Computed values

Al5As4Sb (R3m) (on the lattice of Ga5As4Sb) was studied in GW (G₀W₀@PBE), where its calculated minimum direct band gap equals 1.785 eV.